wurtzite gallium nitride [P63mc], Zn–Zn defect pair (ZnGa–ZnGa), charge -1, spin 1/2, about Cs symmetry, nucleus: Ga with 4 N at 1.93 to 1.96 Å, 4.91 Å from the atom with the most spin, mean of 2 alike
functional: r2SCAN on HSE06 geometries
remark: the isotropic part lacks core polarization; in a test radical the isotropic part was over 25% off the all-electron value
isotropic hf interaction constant a of ⁶⁹Ga: -18.2 MHz
Ga-69 dipolar hyperfine constant A_dip (A∥ = A_iso + 2A_dip): 2.65 MHz

beta-gallium(III) oxide [C2/m], S–Li defect pair (SO–LiGa), charge +1, spin 1/2, on the Ga site with 4 O at a mean 1.84 Å and the O site with 3 Ga at a mean 1.91 Å, about C1 symmetry, nucleus: Ga with 4 O at 1.81 to 1.94 Å, 2.94 Å from the atom with the most spin
functional: PBEsol on HSE06 geometries
remark: this charge is never the stable one; the isotropic part lacks core polarization
isotropic hf interaction constant a of ⁶⁹Ga: 25.9 MHz
Ga-69 dipolar hyperfine constant A_dip (A∥ = A_iso + 2A_dip): 3.14 MHz

zinc-blende GaAs [F-43m], O on As's site next to Sn on Ga's site, charge +1, spin 1/2, about C3v symmetry, nucleus: Ga with 4 As at 2.45 to 2.46 Å, 8.11 Å from the atom with the most spin, mean of 3 alike
functional: r2SCAN on HSE06 geometries
remark: this charge is never the stable one; the isotropic part lacks core polarization; in a test radical the isotropic part was over 25% off the all-electron value
isotropic hf interaction constant a of ⁶⁹Ga: 11.8 MHz
Ga-69 dipolar hyperfine constant A_dip (A∥ = A_iso + 2A_dip): 1.74 MHz